Calculated properties

(112̄0)-oriented NbBSi₂ surface in R3m, 7.8 Å film | DFT-PBE | computed band gap 0.00 eV
Ti₃CN₂ in C2/m | DFT-PBEsol | lowest optical phonon at the zone centre (negative if imaginary) 213.6 cm⁻¹
InGaPSb in R3m, (11-20) surface, 4.3 Å film | DFT-PBE | surface energy 0.22 J/m²
(0001)-oriented SnO₂ surface in P3₁21, 6.3 Å film | DFT (LDA) | computed band gap 1.48 eV; vs experiment: SnO2 (P42/mnm): band gap = 3.5 eV (n-type electrode)
LiVO₃ in C2/c | DFT-PBEsol | mean distance from Li to its 6 nearest neighbours 2.241 Å
(100)-oriented RuIr₂Si₆ surface in I4/mmm, 3.9 Å film | PET-OMat-S (machine-learned potential) | surface energy 1.19 J/m²
(010)-oriented Ga₂AlAs₂Sb surface in Imm2, 6.2 Å film | PBEsol+D3(BJ) (remark: doubtful: it includes the strain energy of another functional's geometry) | surface energy 0.94 J/m²
Sc₂Ta₂GaAs in F222, neutral As vacancy, 36-atom cell | DFT-PBE | density of states within about 0.4 eV of the Fermi level 0.581 states/eV per atom
luzonite AlGa3As4 in P-43m | DFT-PBEsol | density 4.890 g/cm³ | mean distance to the nearest neighbour 2.454 Å | lattice constant a 5.667 Å | mean distance from Ga to its 4 nearest neighbours 2.454 Å | mean distance from Al to its 4 nearest neighbours 2.454 Å
(0001)-oriented alpha-Co surface, 10.1 Å film | DFT-PBEsol | work function 4.91 eV; vs experiment: work function = 5.2 eV (single crystal, (0001) face, angle-resolved photoemission)
ordered W₀.₅Mo₀.₅S₀.₅Te₁.₅ in P3m1, Bi at the Mo position, 1 in 4 | DFT (LDA) (remark: doubtful: it includes the strain energy of another functional's geometry) | substitution energy 3.63 eV
(100)-oriented Mo₃Ag₂ surface in C2/m, 20.4 Å film | DFT-PBEsol | density of states within about 0.2 eV of the Fermi level 0.693 states/eV per atom